Computed values

orthorhombic Sr2Mg2HfScPd4 (C222) / DFT (PBEsol) / mean density of states in a window of roughly ±0.2 eV centred on EF: 0.579 states/eV per atom / modulus of rigidity (Hill average): 23.23 GPa / modulus of elasticity (Hill average): 62.74 GPa / Voigt-Reuss-Hill Poisson ratio ν_VRH: 0.350 / longitudinal sound speed in the polycrystalline material: 3.934 km s⁻¹ / transverse wave speed cT in a polycrystalline solid: 1.890 km s⁻¹
BiAsS (C2/m), at 1 GPa / r2SCAN+D3(BJ) (remark: doubtful) / mean density of states in a window of roughly ±0.2 eV centred on EF: 0.030 states/eV per atom
orthorhombic Sr2AuGe (Amm2), same cell size and shape as Sr2IrGe / rSCAN / mean density of states in a window of roughly ±0.2 eV centred on EF: 0.625 states/eV per atom / mean carrier speed at the Fermi energy: 3.782 10⁵ m/s
cubic ScRhNiLi (F-43m), same cell size and shape as ScRhNiZn / vdW-DF-cx / mean density of states in a window of roughly ±0.2 eV centred on EF: 0.354 states/eV per atom / mean carrier speed at the Fermi energy: 6.498 10⁵ m/s / largest local spin magnetic moment μ_spin: 0.000 Bohr magnetons
Ti3Ag (P4/mmm) / LDA (VWN) / mean density of states in a window of roughly ±0.2 eV centred on EF: 1.069 states/eV per atom / mean carrier speed at the Fermi energy: 1.951 10⁵ m/s
Zr2CuHg (P4/mmm) / HSE06 hybrid DFT / mean density of states in a window of roughly ±0.2 eV centred on EF: 0.812 states/eV per atom / mean carrier speed at the Fermi energy: 4.682 10⁵ m/s / modulus of rigidity (Hill average): 31.82 GPa / modulus of elasticity (Hill average): 87.05 GPa / elastic stiffness coefficient c11: 128.1 GPa / elastic stiffness coefficient c12: 95.59 GPa
tetragonal Sc3Zr (P4/mmm) / r2SCAN meta-GGA / mean density of states in a window of roughly ±0.2 eV centred on EF: 1.482 states/eV per atom / mean carrier speed at the Fermi energy: 2.324 10⁵ m/s / orientationally averaged unscreened plasma frequency: 3.407 eV / free-carrier plasma energy in the ab plane: 3.639 eV / intraband plasma frequency ωp (E ∥ c): 2.887 eV / ⟨ρλ⟩ (orientational average): 12.33 10⁻¹⁶ Ω m²
Zr3S5Te (P3m1) / vdW-DF3-opt1 / mean density of states in a window of roughly ±0.2 eV centred on EF: 0.218 states/eV per atom
rhombohedral ZrNb3C3 (R3m), at 4.5 gigapascals / N12 (remark: doubtful: the average over energy may be far from the value at the Fermi level itself, and can even change the other way) / mean density of states in a window of roughly ±0.2 eV centred on EF: 0.613 states/eV per atom
MgAl5 (P-62m), on the lattice of MgGa5 / HSE06 hybrid DFT (remark: doubtful) / mean density of states in a window of roughly ±0.2 eV centred on EF: 0.371 states/eV per atom
hexagonal NbAl3 (P6_3/mmc) / r2SCAN meta-GGA / mean density of states in a window of roughly ±0.2 eV centred on EF: 0.460 states/eV per atom
tetragonal V3Mo2Pd (P4/mmm) / WC / mean density of states in a window of roughly ±0.2 eV centred on EF: 1.072 states/eV per atom